Calculated properties

At the GGA-PBE level, Ta₂W₂Mo (I4mm) (under +3% of biaxial strain in the (001) plane) shows a density of electronic states g(E) within roughly 0.4 eV on either side of the Fermi level of 0.586 states/eV per atom.
At the rev-vdW-DF2 level, Lu₂IrAgBi₂ (R3m) shows a density of electronic states g(E) within roughly 0.4 eV on either side of the Fermi level of 0.159 states/eV per atom.